Task: estimate the r2SCAN+SOC result for Zr$_5$Ge$_3$N (P6$_3$/mcm).
Answer: near-Fermi-level density of states (DOS, window half-width ≈ 0.4 eV) 0.429 states/eV per atom